Computed values

At the WC level, YScS4 (space group P-1) (remark: doubtful: it includes the strain energy of another functional's geometry) shows a mixing energy relative to YS2 and ScS2 in the C2/m structure of 13.34 meV atom⁻¹.

At the WC level, YSc3S8 (space group P1) (remark: doubtful: it includes the strain energy of another functional's geometry) shows a mixing energy relative to YS2 and ScS2 in the C2/m structure of 10.73 meV atom⁻¹.